We ran G₀W₀@r²SCAN on LuO4Ta (P2_1/c, No. 14) and found that its minimum direct G0W0 band gap (r2SCAN starting point) is 5.67 eV and its ΔE_g (direct minus fundamental, G0W0 from r²SCAN) is 0.00 eV.

We ran G₀W₀@r²SCAN on ordered Sn0.5Ge0.5S (Pmc2_1, No. 26) and found that its minimum direct G0W0 band gap (r2SCAN starting point) is 2.12 eV and its ΔE_g (direct minus fundamental, G0W0 from r²SCAN) is 0.48 eV.

When antifluorite ORb2 (Fm-3m, No. 225) is calculated with G₀W₀@r²SCAN, the minimum direct G0W0 band gap (r2SCAN starting point) is 3.79 eV and the ΔE_g (direct minus fundamental, G0W0 from r²SCAN) is 0.67 eV.

We ran G₀W₀@r²SCAN on Ba3CO5 (C2/c, No. 15) and found that its minimum direct G0W0 band gap (r2SCAN starting point) is 5.84 eV and its ΔE_g (direct minus fundamental, G0W0 from r²SCAN) is 0.00 eV.

We ran G₀W₀@r²SCAN on Rb3CuC4 (R-3m) (start: r²SCAN) and found that its minimum direct G0W0 band gap (r2SCAN starting point) is 4.72 eV and its ΔE_g (direct minus fundamental, G0W0 from r²SCAN) is 0.03 eV.

We ran G₀W₀@r²SCAN on HfZrO2S2 (P21) and found that its minimum direct G0W0 band gap (r2SCAN starting point) is 4.66 eV and its ΔE_g (direct minus fundamental, G0W0 from r²SCAN) is 0.72 eV.

We ran G₀W₀@r²SCAN on Cs2HgCdF6 (Fm-3m) (start: r²SCAN) and found that its minimum direct G0W0 band gap (r2SCAN starting point) is 4.87 eV and its ΔE_g (direct minus fundamental, G0W0 from r²SCAN) is 0.00 eV.

When GeLi4O4 (Cmcm, No. 63) (start: r²SCAN) is calculated with G₀W₀@r²SCAN, the minimum direct G0W0 band gap (r2SCAN starting point) is 7.69 eV and the ΔE_g (direct minus fundamental, G0W0 from r²SCAN) is 0.00 eV.

When Al3Na3Sb4 (I-43d, No. 220) (start: r²SCAN) is calculated with G₀W₀@r²SCAN, the minimum direct G0W0 band gap (r2SCAN starting point) is 1.16 eV and the ΔE_g (direct minus fundamental, G0W0 from r²SCAN) is 0.18 eV.

When BrFSn (Cmce, No. 64) is calculated with G₀W₀@r²SCAN, the minimum direct G0W0 band gap (r2SCAN starting point) is 4.64 eV and the ΔE_g (direct minus fundamental, G0W0 from r²SCAN) is 0.31 eV.

When CsCl-type AuCs (start: r²SCAN) is calculated with G₀W₀@r²SCAN, the minimum direct G0W0 band gap (r2SCAN starting point) is 3.09 eV and the ΔE_g (direct minus fundamental, G0W0 from r²SCAN) is 0.67 eV.

When LaLi3P2 (P-3m1, No. 164) (start: r²SCAN) is calculated with G₀W₀@r²SCAN, the minimum direct G0W0 band gap (r2SCAN starting point) is 1.54 eV and the ΔE_g (direct minus fundamental, G0W0 from r²SCAN) is 0.50 eV.